First-principles data

r2SCAN + transition-state theory with a kT/h prefactor run on silicon dangling bond with three carbon back bonds near the interface between SiO2 and the polar surfaces of 4H-SiC, 0.8 Å into the 4H-SiC from interface 1, the Si face, (0001), of 4H-SiC against SiO2, total charge +1, reaction: Si-F → bare Si + F in a nearby bond (remark: one path at one site in one model; the bonds that change differ from those named; not checked against measurements) finished: log10 of the reverse rate per second at 125 °C = -11.6, log10 of the reverse rate per second at 400 °C = -1.4